DFT results

Y2NiZnSi2 in Pmm2 by AM05 -> density of states within about 0.2 eV of the Fermi energy 0.669 states/eV per atom
Li2TlInI4 in P2/m by r²SCAN -> calculated lowest direct bandgap 2.906 eV
CaMgTi4O8 in Amm2 by TPSS (remark: doubtful: it includes the strain energy of another functional's geometry) -> formation enthalpy -3.0 eV per atom
Hf2MnRh in P4/mmm by HSE -> lowest Γ-point phonon frequency excluding acoustic modes (imaginary reported as negative) 87.61 cm-1
MgAg2SiS4 in I-4 by WC -> calculated lowest direct bandgap 1.979 eV
Pd6CuAu2Zn3 in Cmmm, at p = 10 GPa by r²SCAN -> lowest Γ-point phonon frequency excluding acoustic modes (imaginary reported as negative) 81.04 cm-1
In2BiSbS2 in Cm by HSE06+D3(BJ) -> calculated bandgap 1.2 eV
Li2ZnGeS2Se2 in C2 by r²SCAN -> static relative permittivity 8
Pb2GeSn in P3m1 by vdW-DF3-opt1 -> density of states within about 0.2 eV of the Fermi energy 0.231 states/eV per atom
YMo2Si2C in P4/mmm by PBEsol+SOC -> density of states within about 0.2 eV of the Fermi energy 0.514 states/eV per atom
LaFe2C2 in I4/mmm, under biaxial strain of +4.5% in the (001) plane, other dimensions fixed by HSE -> density of states within about 0.2 eV of the Fermi energy 0.311 states/eV per atom, E(ε) − E(0) 72.13 meV atom⁻¹, average in-plane normal stress (+ tensile, − compressive) 19.43 GPa
MgLaIr2Ge2 in P-3m1 by BLYP -> formation enthalpy -0.7 eV per atom
CaAuLi in Imm2, at p = 1.5 GPa by PET-OMat-S (machine-learned potential) -> volume per atom 22 Å³ per atom
Ni2PdGe in P4/mmm by GGA-PBEsol -> volume per atom 12 Å³ per atom
In2SnSTe2 in P3m1 by rev-vdW-DF2 -> density of states within about 0.2 eV of the Fermi energy 0.316 states/eV per atom
Mg2ZrAu4Ge in P4/mmm, on the lattice of Mg2ZrRh4Ge by r²SCAN -> density of states within about 0.2 eV of the Fermi energy 0.386 states/eV per atom
Cd2AgZn in P4mm, fixed Au2AgZn cell by DFT-LDA (remark: doubtful) -> Fermi velocity averaged over the Fermi surface 13.35 10⁵ m/s
Pb4HgS3Se2 in R3m by MACE-MPA-0 (machine-learned potential) -> formation enthalpy -0.4 eV per atom
Zr3NiAgCuAl3 in P-6 by PET-OMat-S (machine-learned potential) -> Voigt–Reuss–Hill shear modulus 47.74 GPa, Hill Young's modulus E_H 125.9 GPa, elastic constant C11 169.2 GPa, elastic constant C12 69.22 GPa, elastic constant C13 105.9 GPa, elastic constant C33 140.6 GPa
W2RuAl3 in P63/mmc by HSE12s+SOC -> calculated bandgap 0.0 eV
Ta3Ni in Pm-3n, fixed V3Ni cell by r²SCAN -> mean nearest-neighbour distance 2.386 Å, average distance from the Ta site to its 14 nearest neighbors 2.694 Å
Y2AlSi2 in C2/m by HSE -> density of states within about 0.4 eV of the Fermi energy 0.355 states/eV per atom
Li4OBr2 in I4/mmm, +2.25% uniaxial strain along [110], other dimensions held by HSE (remark: without LO-TO splitting) -> top zone-centre optical mode 540 cm-1
Sr2InSbO6 in C2/m by HSE -> volume per atom 13 Å³ per atom